First-principles data

r2SCAN+rVV10 with HSE06 band edges predicts that a Fe_{Ga} center in monoclinic Al2 Ga1 Sb3 (Cc, no. 9) (optimal growth conditions for forming the defect) has an energy of formation for net charge 0 with the electron chemical potential at the VBM of 1.45 eV, an energy of formation for net charge -1 with the electron chemical potential at the VBM of 2.01 eV, an energy of formation for net charge -2 with the electron chemical potential at the VBM of 3.39 eV and an energy of formation for net charge -3 with the electron chemical potential at the VBM of 5.72 eV.